formula	symmetry	system	method	remark	result
Hf2C	P-3m1, trigonal	-	HSE06 hybrid DFT	-	DOS near E_F (about ±0.4 eV) 0.493 states/eV per atom
Mg3Au2Ag2	R-3m	(0001) surface, 6.7 Å film	DFT-LDA	doubtful: it includes the strain energy of another functional's geometry	E_surf 1.44 J m⁻²
BaCuGa3	I4mm	-	r2SCAN meta-GGA	-	volume per atom 21.3 Å3/atom
YRh2B2C	Fmmm, orthorhombic	-	GGA-PBEsol	-	Debye characteristic temperature from elastic data 387.6 K